α-cristobalite SiO2(101) surface with 4.9 single silanol groups per nm², C atom (in C10H25HfN2O; bonded to 3 H and N; C-N 1.44 Å) of the adsorbed product of the step O-Hf(NEtMe)3* + tBuOH → O-Hf(NEtMe)2(OtBu)* + HNEtMe (earlier: Hf(NEtMe)4 binds at O-H and loses NEtMe as HNEtMe), θ = 0.61 nm⁻²
functional: HSE06 ΔSCF on r2SCAN+rVV10 geometries
remark: its lab check passed, but had no case like this; the product may have lower forms
BE(C 1s) relative to E_vac of the surface prior to adsorption (single-line experimental calibration): 290.64 eV